{"formula": "R-3m BaGeF6(11-20) on Pnma GeSe(100)", "xc": "r2SCAN+rVV10", "work of separation [J/m²]": 0.236, "shortest distance across [Å]": 2.92, "interface dipole [eV]": -0.0625}
{"formula": "Ca2Ge(011) grown on Cu2HgGeS4(110)", "xc": "r2SCAN+rVV10", "work of separation [J/m²]": 1.97, "shortest distance across [Å]": 2.34, "interface dipole [eV]": -2.73}
{"formula": "NbRuSb(100) grown on LaOF(001)", "xc": "r2SCAN+rVV10", "work of separation [J/m²]": 1.25, "shortest distance across [Å]": 2.16, "interface dipole [eV]": 0.213}
{"formula": "Fm-3m Pt(100) on Cmcm NiB(110), fit 3", "xc": "r2SCAN+rVV10", "work of separation [J/m²]": 4.01, "shortest distance across [Å]": 2.18, "contact potential [eV]": 0.983}
{"formula": "AuSn(0001) grown on YOF(0001)", "xc": "r2SCAN+rVV10", "remark": "this method failed a lab check: work of separation", "work of separation [J/m²]": 0.355}
{"formula": "P-3m1 Mg3Nb6O11(11-20) on Fd-3m Si(110)", "xc": "r2SCAN+rVV10", "work of separation [J/m²]": 1.82, "shortest distance across [Å]": 1.67, "interface dipole [eV]": -1.09}
{"formula": "Tl(0001) grown on Ti8C5(0001)", "xc": "r2SCAN+rVV10", "work of separation [J/m²]": 2.50, "shortest distance across [Å]": 2.82, "contact potential [eV]": -1.08}
{"formula": "hexagonal NbN(10-10) grown on Au(100), lattice match 2", "xc": "r2SCAN+rVV10", "work of separation [J/m²]": 1.46, "shortest distance across [Å]": 2.26, "contact potential [eV]": 0.409}
{"formula": "Pd(111) grown on monoclinic MoO2(010)", "xc": "r2SCAN+rVV10", "work of separation [J/m²]": 1.77, "shortest distance across [Å]": 1.99, "contact potential [eV]": -0.824}
{"formula": "Pnna BiNbO4(010) on Fd-3m ZnCr2O4(111)", "xc": "r2SCAN+rVV10", "work of separation [J/m²]": 1.07, "shortest distance across [Å]": 1.92, "interface dipole [eV]": -1.46}
{"formula": "SrF2(110) grown on CuGaS2(101)", "xc": "r2SCAN+rVV10", "work of separation [J/m²]": 0.566, "shortest distance across [Å]": 1.85, "interface dipole [eV]": -1.94}
{"formula": "Pt(100) grown on VNi3(001), lattice match 2", "xc": "r2SCAN+rVV10", "work of separation [J/m²]": 5.93, "shortest distance across [Å]": 2.46, "contact potential [eV]": 0.986}
{"formula": "C2/m CuAl(11-2) on I-42d CuAlSe2(101)", "xc": "r2SCAN+rVV10", "remark": "this method failed a lab check: work of separation", "work of separation [J/m²]": 1.29}
{"formula": "Ni3Sn4(100) grown on SrO2(001)", "xc": "r2SCAN+rVV10", "remark": "this method failed a lab check: work of separation", "work of separation [J/m²]": 2.03}
{"formula": "P63/mmc LiNbO2(0001) on P63/mmc MoSe2(0001)", "xc": "r2SCAN+rVV10", "work of separation [J/m²]": 0.609, "shortest distance across [Å]": 2.79, "interface dipole [eV]": -2.68}
{"formula": "Sb2Te3(0001) grown on Ta3N5(001)", "xc": "r2SCAN+rVV10", "work of separation [J/m²]": 0.599, "shortest distance across [Å]": 2.95, "interface dipole [eV]": -0.309}
{"formula": "Tl(0001) coating on Nb-terminated Nb2AlC(0001)", "xc": "r2SCAN+rVV10", "work of separation [J/m²]": 2.44, "work of adhesion (at most twice the metal's surface energy) [J/m²]": 0.938, "contact angle [degrees]": 0, "spacing [Å]": 2.51}
{"formula": "Ho(0001) grown on Li2CN2(101)", "xc": "r2SCAN+rVV10", "remark": "this method failed a lab check: work of separation", "work of separation [J/m²]": 0.725}
{"formula": "Pnma Ni2Si(001) on P21 HfZrO4(001) [ferroelectric hafnia (100)], fit 4", "xc": "r2SCAN+rVV10", "remark": "this method failed a lab check: work of separation", "work of separation [J/m²]": 1.44}
{"formula": "cubic ZnS(110) grown on SrUO4(11-20)", "xc": "r2SCAN+rVV10", "work of separation [J/m²]": 1.02, "shortest distance across [Å]": 1.97, "interface dipole [eV]": 2.87}
{"formula": "YCo5(11-21) grown on RbCaF3(100)", "xc": "r2SCAN+rVV10", "remark": "this method failed a lab check: work of separation", "work of separation [J/m²]": 1.03}
{"formula": "Ti3AlC(110) grown on BAs(110)", "xc": "r2SCAN+rVV10", "remark": "this method failed a lab check: work of separation", "work of separation [J/m²]": 3.46}
{"formula": "cubic TaN(100) grown on YSi(001)", "xc": "r2SCAN+rVV10", "work of separation [J/m²]": 1.77, "shortest distance across [Å]": 2.45, "contact potential [eV]": -0.158}
{"formula": "Sm2O2Te(101) grown on Si(110), lattice match 4", "xc": "r2SCAN+rVV10", "work of separation [J/m²]": 0.880, "shortest distance across [Å]": 1.65, "interface dipole [eV]": -1.98}